Simulation summary

formula  case  method  remark  largest antiparallel local magnetic moment (magnitude, within the PAW sphere) [Bohr magnetons]  max. local moment magnitude (PAW sphere) [Bohr magnetons]
one O atom on free-standing graphene with a six-atom hole (one ring)  where it lands  RPBE-D3(0) on r2SCAN+rVV10 geometries  -  0.52  0.52
one HCl molecule on free-standing graphene with a six-atom pore (one ring)  at the equilibrium physisorption geometry  HSE06-D3(BJ) on r2SCAN+rVV10 geometries  the molecule can also react with the sheet  0.58  0.58